Formula	Case	Functional	Remark	Result
one germanium atom incorporated on the tantalum sublattice of Al3Ta at 1.3 Å below the aluminum-terminated (110) face	Ge relaxes off the site	r2SCAN+rVV10 on rescaled rev-vdW-DF2 geometries	the same calculation in rev-vdW-DF2 missed its lab check on pure metals	Ge-for-Ta substitution energy vs. solid germanium and tantalum 2.28 eV; segregation energy relative to the equivalent site 4.0 Å below the surface (negative if this site is favored) -0.47 eV
single I dopant replacing a host atom 2.3 Å under the Pd(111) surface	-	rev-vdW-DF2	this method missed its lab check on pure metals	E_sub (I from HI(g) − ½H2(g), Pd to Pd(s)) 0.10 eV; segregation energy relative to the equivalent site 4.5 Å below the surface (negative if this site is favored) -0.11 eV